Calculated properties

We ran DFT (LDA) on MgSc2SiSe6 (space group R-3) (remark: doubtful) and found that its average electron effective mass is 0.18 mₑ. We ran hybrid DFT (HSE06) on Ti4ZrSiN2 (space group P-6m2) and found that its density of states N(E) averaged over approximately E_F ± 0.2 eV is 0.491 states/eV per atom. We ran DFT-PBEsol on Pb3SnTeSSe2 (space group C2/m) (remark: doubtful: the gap is so narrow that the bands may be crossed or inverted) and found that its calculated min. direct gap is 0.055 eV. When Ac2SeH4 (space group R-3m) is calculated with DFT-PBEsol, the Θ_D (elastic) is 291.7 K. We ran DFT (r2SCAN) on a sheet of Ti4Se3Te5 (on the lattice of Zr4Se3Te5) (remark: doubtful) and found that its ionization energy is 5.08 eV. When Cd4ZnSTe4 (space group Cm) is calculated with PET-OMAD-S (machine-learned potential) (remark: without LO-TO splitting), the highest optical phonon frequency at Γ is 283 cm^-1. We ran MACE-MPA-0 (machine-learned potential) on Ba2IrCuO6 (space group I4/m) ((100)-plane biaxial strain: +2%) and found that its volume is 14.4 Å3/atom. When Mg4Hg2STe5 (space group P3m1) is calculated with hybrid DFT (HSE06), the volume is 25.6 Å3/atom. We ran DFT (LDA) on FePdCu2 (space group I-4m2) and found that its c12 is 185.9 GPa, its c13 is 173.7 GPa, its c33 is 259.7 GPa, its c44 is 99.51 GPa, its largest local spin magnetic moment μ_spin is 2.802 Bohr magnetons and its magnetocrystalline anisotropy energy (positive for an easy axis) is -0.015 meV/atom. When ThBi (space group P63/mmc) is calculated with SOGGA11, the bulk modulus is 70 GPa. We ran PET-MAD-S 1.6+D3(BJ) (machine-learned potential) on ScB4As5 (space group I-4) and found that its c44 is 43.08 GPa, its Poisson's ratio (Voigt–Reuss–Hill average) is 0.357, its aggregate compressional wave velocity V_P is 5.511 km s⁻¹, its aggregate shear-wave velocity V_S is 2.602 km s⁻¹ and its Θ_D (elastic) is 346.8 K. When LiMnBi (space group P4/nmm) is calculated with TPSSh, the calculated band gap is 1.07 eV.